Computed values

rev-vdW-DF2//r2SCAN+rVV10 run on (010) face of orthorhombic NiSi (Pnma, b shortest), initially bare, with chlorine adsorbed at an areal density of 7.1 atoms nm⁻², 1.13 nm² slab cell (remark: a rebuilt layer, which a real surface needn't reach; the starting surface has a lower form) finished: work function = 5.49 eV, change in work function from the unmodified surface = 0.62 eV
ωB97M-V//ωB97X-D3(BJ) run on gaseous [InH3]2, name: indium trihydride dimer (remark: not checked against measurements) finished: vertical ionization energy = 10.74 eV, adiabatic ionization energy (the cation is in loosely held pieces) = 7.91 eV, adiabatic electron affinity (the anion is rearranged) = 0.94 eV, anion vertical detachment energy (the anion is rearranged) = 3.06 eV
TASK on r2SCAN geometries run on heavily oxygen-doped GaN (P63mc, 6.25% of the nitrogen replaced, 2.7×10²¹ dopant atoms/cm³), neutral dopants arranged periodically, fixed undoped r2SCAN cell, without spin-orbit interaction (remark: the same calculation in HSE06 missed its lab check) finished: optical effective mass along c (undoped host with as many electrons in rigid bands) = 0.557 m_e, optical effective mass perpendicular to c (undoped host with as many electrons in rigid bands) = 0.629 m_e
HSE06-D3(BJ)//r2SCAN+rVV10 run on bare MgO(100), reaction Mg* + SnCl4(g) → [1 Sn in Mg's place, with 2 Cl adsorbed]* + MgCl2(g) at a top Mg atom (originally bonded to 5 O), 1.41 nm² cell (remark: not checked against measurements) finished: reaction energy of the conversion = -0.06 eV
PBE0-D3(BJ)//ωB97X-D3(BJ) run on gas-phase dissociative ionization e⁻ + Ir(allyl)(CO)2 → Ir(allyl)(CO) + CO⁺ + 2 e⁻ (remark: not checked against measurements) finished: thermochemical threshold energy at 0 K = 16.66 eV
LAK + Boltzmann transport with a constant mean free path run on MgNi6Ge6 in P6/mmm, DFT-r2SCAN optimised crystal structure (remark: the same calculation in r2SCAN missed its lab check; so anisotropic that a polycrystal's value can lie far from the mean) finished: apparent carrier density from the size of the mean Hall coefficient at 295 K = 2.47 ×10²² cm⁻³, Hall mobility at 295 K per nm of mean free path = 1.85 cm²/(V s)
DD-PBE0 run on interstitial chlorine in amorphous indium gallium zinc oxide (In:Ga:Zn = 1:3:2), where at net charge -1 it sits as a chloride ion forming a 2.39 Å Cl–Ga bond plus 2.49 Å and 2.64 Å Cl–Zn bonds, electron chemical potential at the CBM, referred to (1/2)Cl2 (remark: a learned potential made the glass; not checked against measurements; one site in one model) finished: formation energy (charge -1) = -1.56 eV
r2SCAN ΔSCF on r2SCAN+rVV10 geometries run on uncovered (111) face of copper, B atom (bonded to 3 H, and to 3 Cu of the surface) of intact adsorbed BH3, areal coverage of 1.14 per square nanometer (remark: its lab check passed, but had no case like this) finished: core-level B 1s binding energy (from the Fermi level, calibrated to one measured line) = 187.78 eV
transition-state theory on optB88-vdW//r2SCAN+rVV10 run on clean (0001) facet of Co, MoO2Cl2 adsorbed on a full inhibitor layer of aniline (bound by aniline → C6H6N* + ½ H2; 2.0 per nm²), 1.47 nm² supercell, gas pressure 10 Pa (remark: not checked against measurements; the inhibitors move aside, over an unknown barrier; with estimated vibrations) finished: log10 of the equilibrium fractional coverage by the intact molecule, ignoring reactions (400 °C) = -3.8
r2SCAN+rVV10 run on amorphous HfO2 with 6.7 OH per nm², reaction Hf(NMe2)4 → HfC8H24N4(H)* (in which the surface's O-H bond parts, with what it took from the surface in brackets; Hf(NMe2)4 = tetrakis(dimethylamido)hafnium) at a full inhibitor layer of 2,2,6,6-tetramethyl-3,5-heptanedione (enol) (bound by Hthd + OH* → C11H19O2* + H2O; 1.7 per nm²), 1.19 nm² cell (remark: one patch of a glass that a learned potential made) finished: Bader charge of the reacting O atom at the transition state = -1.34 e, Bader charge of the reacting H atom at the transition state = 0.56 e, Bader charge of the reacting N atom at the transition state = -1.21 e
DFT-LDA run on ZrO2 (polar orthorhombic, Pca2_1) co-doped with Ga on 3.12% and Sc on 3.12% of cation sites, with charge-compensating vacancies on 1.56% of the O sublattice, zero stress, one Zr30GaScO63 SQS supercell, coherent switching, oxygen moving across the cation planes, Pbcm pathway (remark: the same calculation in r2SCAN+rVV10 missed its lab check; real films switch at far lower fields) finished: intrinsic coercive field from the path's steepest slope (forward) = 14.6 MV/cm, intrinsic coercive field from the path's steepest slope (backward) = 14.6 MV/cm
PBEsol on HSE06 geometries run on β-phase Ga2O3(-201) with an amorphous Al2O3 overlayer, model's only O atom bonded to two Al and two Ga in the β-Ga2O3 in a stack (remark: atoms' shifts narrowly missed their lab check; one small model of the interface; the glass has partly ordered) finished: initial-state O 1s binding-energy shift (relative to the mean line inside the β-Ga2O3) = -0.20 eV